Simulation summary

the Br-transfer step from adsorbed SiBr3 to the Mo(110) surface, SiBr3* → SiBr2* + Br* was studied in RPBE//rev-vdW-DF2 (remark: not checked against measurements), where its ΔEr (each adsorbed species calculated separately) equals -2.12 eV. Within PBE0-D3(BJ)//ωB97X-D3(BJ), the gas-phase ion-pair formation e⁻ + Mo(OH)2 → Mo(OH)⁺ + OH⁻ + e⁻ (remark: not checked against measurements) is found to have a thermochemical threshold at 0 K of 10.15 eV. the gas-phase dissociative ionization e⁻ + CrCl → Cr⁺ + Cl + 2 e⁻ was studied in PBE0-D3(BJ)//ωB97X-D3(BJ) (remark: not checked against measurements), where its thermochemical threshold at 0 K equals 10.83 eV. Within r²SCAN, an unsupported 0.69-nm-thick nanosheet with (100) faces, made of TaAs (tantalum arsenide) [No. 109] (4 atomic layers) (remark: this method missed its lab check on elements' work functions) is found to have a workfunction ϕ of 4.86 eV. Within ωB97M-V/C-PCM//B3LYP-D4, the aqueous cleavage of the Si-O bond of Si(OH)2-O in the ring Si(OH)2O(SiH2O)3 (a cluster model of SiO2) by F⁻ (3 further explicit waters, etchant at 1 mol/L, associative path) (remark: this method missed its lab check) is found to have a Gibbs free energy barrier at 25 °C (largest rise from the reactants or any preceding minimum) of 52.7 kJ/mol and a log10 of the Eyring rate constant per bond (s⁻¹) at 25 °C and 1 M etchant of 3.6. Within HSE06, the N-for-O substitution in amorphous In-Zn oxide with 5 In to every 1 Zn (at an O site originally bonded to In at 2.09 Å, In at 2.10 Å, In at 2.16 Å) (remark: a learned potential made the glass; not checked against measurements, and a related check on crystals missed; one site in one model; may include the glass's own relaxation) is found to have a (1+/1-) defect level above the top of the valence band of 1.74 eV. Within transition-state theory on ωB97M-V//r²SCAN+rVV10, the reaction O-H* + GeH4 → O-GeH3* + H2 on amorphous Si2N2O with 1.7 NH2, 3.4 OH and 3.4 NH per nm² (1.18 nm² cell, gas at 10 Pa) (remark: r2SCAN+rVV10 missed its lab check on sticking probabilities; its edge-sharing tetrahedra may be unusually reactive; one patch of a glass that a learned potential made; the slab has a lower form) is found to have an Arrhenius activation energy at 250 °C, relative to the adsorbed state of 1.67 eV, a common logarithm of the forward reaction rate coefficient (per second, from the adsorbed state) at 250 °C of -4.9, a log10 of the rate constant of the reverse reaction in s⁻¹ at 250 °C of -6.5 and a log10 of the reaction probability per surface collision at 250 °C of -17.0. Within optB88-vdW//r²SCAN+rVV10, the reaction Ru(dmbd)(CO)3 → Ru(dmbd)(CO)2* + CO* (Ru(dmbd)(CO)3 = tricarbonyl(2,3-dimethylbutadiene)ruthenium) at a full inhibitor layer of ethanol (bound by EtOH → C2H5O* + ½ H2; 5.7 per nm²), less one molecule per cell, on clean Ru(0001) surface (1.57 nm² cell) (remark: not checked against measurements; the inhibitors move aside, over an unknown barrier) is found to have a final-state energy with products adsorbed, relative to reactants at infinite separation of -1.63 eV. Within PBEsol on rescaled r²SCAN geometries (VASP), S_C at the (111) intrinsic stacking fault in SiC (silicon carbide) [No. 216] (charge 0) (remark: not checked against measurements; the charge may not stay on the guest) is found to have a ΔE_seg (site adjacent to the fault plane, nearest position, negative = segregation favored) of 0.758 eV and a ΔE_seg (most favorable site near the fault, negative = segregation favored) of 0.183 eV. The band of the symmetric N-H stretch of NH2 bonded to Si (one mode per cell) at the reacting site before the step N-MoF5* + NH3 → N-MoF4(NH2)* + HF (earlier: MoF6 binds at N-H and loses F as HF; one surface proton had also moved) on (0001) face of beta-Si3N4 carrying 6.0 NH2 sites and 6.0 NH sites per nm² (1.5 nm² cell) was studied in rev-vdW-DF2 (remark: not checked against measurements), where its infrared intensity I⊥ (per cell, field perpendicular to the surface plane) equals 5.5 km/mol. A Zn atom (bonded to 4 O at 1.89 to 2.03 Å) in amorphous In-Ga-Zn oxide (In:Ga:Zn = 1:1:2) (defect-free, quenched sample 2) was studied in r²SCAN (remark: such values missed their lab check; a learned potential made the glass), where its ⁶⁷Zn NQCC (C_Q) equals -22.3 MHz and its EFG tensor asymmetry equals 0.85. A Cl atom (bonded to Si and Co of the surface) of reacted TaCl5 (split into Cl3Ta (on Co and Si), Cl (on Si) and Cl (on Co and Si)) on uncovered (111) face of CoSi2 with a terminal silicon–cobalt–silicon trilayer (coverage 0.91 per nm²) was studied in r²SCAN ΔSCF on r²SCAN+rVV10 geometries (remark: its lab check passed, but had no case like this; other products may be lower), where its Cl 2p3/2 core-level binding energy relative to EF (calibrated against one experimental peak) equals 198.71 eV.